Compound	Case	Functional	Remark	Result
Si(110) surface with all other sites capped by H	loss peak (mostly the Si-H stretch of SiH bonded to Ge and two Si) in the infrared difference spectrum (after less before, reacting groups only, field normal to the surface, 20 cm-1 line width) of the step SiH3CH3(g) → SiH2CH3* + H* (at two bonded surface atoms (bare Ge and bare Ge)), cell area 1.3 nm²	r2SCAN+rVV10	the product may have lower forms	harmonic vibrational wavenumber ν̃ 2128 cm^-1
bare β-Si3N4(0001)	band of the umbrella of CH3 bonded to two Si (mixed with the rock of CH3 bonded to two Si; one mode per cell) at the reacting site after the step SiMe3(NMe2) → SiMe3* + NMe2*, 1.5 nm² cell	r2SCAN+rVV10	such values missed their lab check in r2SCAN+rVV10; the product may have lower forms	harmonic vibrational wavenumber ν̃ 982 cm^-1; harmonic wavenumber ν̃ of the deuterated analogue (D instead of H) 786 cm^-1
amine-functionalized monoclinic HfO2(001) (3.8 bridging NH2 per nm², 3.8 bridging OH per nm²)	band of the Hf-O stretch of O bonded to Hf and Mo (mixed with the antisymmetric Hf-N stretch of NH bonded to two Hf and Mo; the higher in wavenumber of 2 such; one mode per cell) at the reacting site after the step N-H* + MoO2Cl2 → N-MoO2Cl* + HCl, cell area 1.1 nm²	r2SCAN+rVV10	such values missed their lab check in r2SCAN+rVV10; the product may have lower forms; less sure, as it couples to atoms that were held	harmonic vibrational wavenumber ν̃ 459 cm^-1
amorphous SiO2 with a surface OH density of 4.1 nm⁻²	band of the antisymmetric C-H stretch of CH3 bonded to Si (4 modes per cell) at the reacting site after the step O-H* + SiMe3(OMe) → O-SiMe2(OMe)* + CH4, cell area 1.5 nm²	r2SCAN+rVV10	such values missed their lab check in r2SCAN+rVV10; one small patch, and a learned potential made the glass; the product may have lower forms	intensity-weighted centroid of the harmonic frequencies 3110 cm^-1; anharmonic frequency (Morse estimate) 2984 cm^-1; harmonic wavenumber ν̃ of the deuterated analogue (D instead of H) 2300 cm^-1
clean Mo(110)	band of the in-plane vibration of H bonded to three Mo (mixed with the up-and-down vibration of H bonded to three Mo; the 3rd highest in wavenumber of 3 such; 2 modes per cell) at the reacting site after the step SiH3* → SiH2* + H* (earlier: SiH4 dissociates at its bond to H), cell area 1.1 nm²	PBEsol	such values missed their lab check in r2SCAN+rVV10; the product may have lower forms	intensity-weighted centroid of the harmonic frequencies 796 cm^-1
Ru(0001) + 1/4 ML O (hcp hollows, 2×2)	band of the bend of CH bonded to two C and Ru (mixed with the C-C stretch of CH bonded to two C and Ru; the 2nd highest in wavenumber of 7 such; 2 modes per cell) at the reacting site after the step RuCp2 → Ru(C5H5)* + C5H5*, cell area 1.0 nm²	rev-vdW-DF2	such values missed their lab check in r2SCAN+rVV10; another conformer than in r2SCAN+rVV10; the product may have lower forms	intensity-weighted centroid of the harmonic frequencies 1350 cm^-1
gallium mononitride	Be_Ga–Mn_Ga complex, charge +1, Cs symmetry, local vibrational mode: the 2nd highest of 3 found about its light atoms, in a phonon gap	r2SCAN	its lab check passed, but had no case like this	ω_harm 465 cm^-1
amorphous InGaZnO4 with 6.9 OH per nm²	band of the bend of OH bonded to Ga (the higher in wavenumber of 2 such; one mode per cell) at the reacting site after the step O-H* + O-AlMe2* → (O)2AlMe* + CH4 (earlier: AlMe3 monomer binds at O-H and loses Me as CH4), 1.2 nm² cell	rev-vdW-DF2	such values missed their lab check in r2SCAN+rVV10; one small patch, and a learned potential made the glass; the product may have lower forms	harmonic vibrational wavenumber ν̃ 846 cm^-1